First-principles data

hexagonal Pu<sub>2</sub>Tc<sub>3</sub>Ru<sub>3</sub>B<sub>4</sub> (space group P6/mmm) by PBE -> site magnetic moment (max.) 4.47 μB, saturation magnetisation μ_0M_s 0.60 T, absolute DOS spin polarization at E<sub>F</sub> 44 %, lowest energy among non-FM spin configurations, referenced to FM 22 meV per magnetic atom
rhombohedral MnPdF<sub>6</sub> (space group R-3) by r2SCAN+U -> site magnetic moment (max.) 2.55 μB, saturation magnetisation μ_0M_s 0.00 T, lowest energy among non-FM spin configurations, referenced to FM -1 meV per magnetic atom
tetragonal W<sub>4</sub>CrSi<sub>2</sub>B (space group I4/mcm) by r2SCAN -> site magnetic moment (max.) 1.30 μB, saturation magnetisation μ_0M_s 0.00 T, absolute DOS spin polarization at E<sub>F</sub> 0.0 %, lowest energy among non-FM spin configurations, referenced to FM -25 meV per magnetic atom
cubic K<sub>2</sub>AgPdCl<sub>6</sub> (space group Fm-3m) by r2SCAN+rVV10 -> site magnetic moment (max.) 0.39 μB, saturation magnetisation μ_0M_s 0.03 T, absolute DOS spin polarization at E<sub>F</sub> 23 %, lowest energy among non-FM spin configurations, referenced to FM 5 meV per magnetic atom
monoclinic MnAlF<sub>5</sub> (space group C2/c) by r2SCAN+U -> site magnetic moment (max.) 4.20 μB, saturation magnetisation μ_0M_s 0.00 T, lowest energy among non-FM spin configurations, referenced to FM -2 meV per magnetic atom; vs measured: MnAlF5 (phase not stated): ordered moment = 4.05 μB (for Mn, 1.2 K)
hexagonal NbMnSi (space group P-62m) by PBE -> site magnetic moment (max.) 1.79 μB, saturation magnetisation μ_0M_s 0.10 T, absolute DOS spin polarization at E<sub>F</sub> 21 %, lowest energy among non-FM spin configurations, referenced to FM -73 meV per magnetic atom
BaSrMn4N4 (space group P4/mmm) by r2SCAN -> site magnetic moment (max.) 3.24 μB, saturation magnetisation μ_0M_s 0.00 T, lowest energy among non-FM spin configurations, referenced to FM -632 meV per magnetic atom
tetragonal Sr<sub>3</sub>Cr<sub>2</sub>Re<sub>2</sub>O<sub>12</sub> (space group P-4m2) by r2SCAN -> site magnetic moment (max.) 2.14 μB, saturation magnetisation μ_0M_s 0.20 T, absolute DOS spin polarization at E<sub>F</sub> 100 %, lowest energy among non-FM spin configurations, referenced to FM 32 meV per magnetic atom
hexagonal Na<sub>4</sub>Mn<sub>3</sub>Si<sub>2</sub>O<sub>9</sub> (space group P-62m) by r2SCAN+U -> site magnetic moment (max.) 3.96 μB, saturation magnetisation μ_0M_s 0.00 T, lowest energy among non-FM spin configurations, referenced to FM -105 meV per magnetic atom
monoclinic W<sub>2</sub>HI<sub>2</sub>Br<sub>3</sub> (space group C2/m) by r2SCAN+U+rVV10 -> site magnetic moment (max.) 1.99 μB, saturation magnetisation μ_0M_s 0.00 T
KV3O6 (space group P1) by r2SCAN+U (remark: the magnetic order is undecided) -> site magnetic moment (max.) 1.35 μB, saturation magnetisation μ_0M_s 0.33 T, lowest energy among non-FM spin configurations, referenced to FM 0.0 meV per magnetic atom
triclinic Ba<sub>2</sub>CuFeS<sub>4</sub> (space group P-1) by r2SCAN -> site magnetic moment (max.) 3.29 μB, saturation magnetisation μ_0M_s 0.01 T, absolute DOS spin polarization at E<sub>F</sub> 35 %, lowest energy among non-FM spin configurations, referenced to FM -169 meV per magnetic atom